compound & system & theory & distance between the Nb and Cl atoms of the bond being broken [Å] & Mayer bond index of the breaking Nb···Cl bond & distance between the H and I atoms of the bond being broken [Å] & Mayer bond index of the breaking H···I bond & r(Nb–I) for the bond being formed [Å] & Mayer bond order (MBO) of the Nb–I bond being formed \\
\hline
the transition state of the gas-phase protolysis Nb(CH3)3Cl2 + HI → Nb(CH3)3ClI + HCl & singlet path & ωB97X-D3(BJ) & 2.56 & 0.68 & 1.83 & 0.53 & 2.98 & 0.61 \\